| compound | symmetry | case | method | calculated band gap [eV] |
|---|---|---|---|---|
| Ti4Al2CN | P-31m | under an applied pressure of 20 GPa | DFT-r2SCAN | 0.00 |
| Cr3MnSe8 | R-3m | (0001) plane strained biaxially by -4.5%, remaining dimensions unchanged | r2SCAN-L | 0.00 |